Calculated properties

BeLiN [P4/nmm, no. 129] by r²SCAN, from the elastic constants => longitudinal sound speed of a polycrystal 10.43 km/s, shear sound speed of a polycrystal 6.21 km/s, Debye temperature from the elastic constants 1035 K